{"compound": "ordered Si0.5Sn0.5", "space_group": "P63mc", "system": "at 4 GPa", "method": "r²SCAN", "calculated Eg [eV]": 0.66}
{"compound": "Ni7PtSi8", "space_group": "Cm", "system": "-1.5% uniaxial strain along [010]", "method": "MACE-MPA-0 (machine-learned potential)", "E_strained − E_unstrained [meV atom⁻¹]": 0.531, "tension-positive uniaxial stress [GPa]": -0.906}
{"compound": "Cr3RhCa6O12", "space_group": "R-3", "method": "PBE+U", "a [Å]": 9.222, "length of lattice vector c [Å]": 10.82}
{"compound": "AuZn2Sn2", "space_group": "Ccc2", "system": "-0.75% uniaxial strain along [010]", "method": "GGA-PBE", "average volume per atom [Å³ per atom]": 22.0}
{"compound": "PbSnSi2O8", "space_group": "Pmmm", "method": "GGA-PBEsol", "calculated Eg [eV]": 0.84}
{"compound": "FeRuSc2O6", "space_group": "R3", "method": "CHGNet 0.3.0 (machine-learned potential)", "average volume per atom [Å³ per atom]": 11.4}
{"compound": "B2 HfIr", "space_group": "Pm-3m", "method": "GGA-PBEsol", "remark": "doubtful", "DOS within ~0.2 eV of EF [states/eV per atom]": 0.976, "mean Fermi velocity ⟨vF⟩ [10⁵ m/s]": 5.164}
{"compound": "LaSc2AlN4", "space_group": "I-4m2", "method": "PET-MAD-S 1.6 (machine-learned potential)", "formation energy from the elements [eV/atom]": -1.44}